Computed values

With r2SCAN+rVV10, we obtain for K3USb3Se8 (space group R-3m, no. 166) an E_above_hull of 23 meV atom⁻¹, a cohesive energy E_c of 3.52 eV per atom, a density of 4.87 g cm⁻³ and a heat of formation with spin-orbit effects included of -0.929 eV per atom.